Calculated properties

Sr$_{3}$SnS$_{4}$ (space group No. 47) was studied in DFT-r2SCAN, where its D$_{calc}$ equals 3.92 g/cm3, its decomposition energy ΔE$_{d}$ (compound minus competing phases) equals 41 meV atom⁻¹ and its atomization energy per atom equals 4.49 eV/atom.
Within r2SCAN+rVV10, CsLi$_{2}$Bi (space group No. 59) is found to have a D$_{calc}$ of 4.48 g/cm3, a decomposition energy ΔE$_{d}$ (compound minus competing phases) of -22 meV atom⁻¹ and an atomization energy per atom of 2.26 eV/atom.